Computed values

K2CdGeSe4 [I-42m] | DFT (r2SCAN) | E_form -0.96 eV per atom
silver aluminium oxide [I-42d] | r2SCAN+D3(BJ) (remark: doubtful: it includes the strain energy of another functional's geometry) | E_form -2.15 eV per atom
Sc3SnO [P4/mbm] | SevenNet-l3i5 (machine-learned potential) (remark: doubtful) | E_form -1.76 eV per atom
Rb2MgFeH6 [P-3m1] | DFT (PBEsol) | E_form -0.29 eV per atom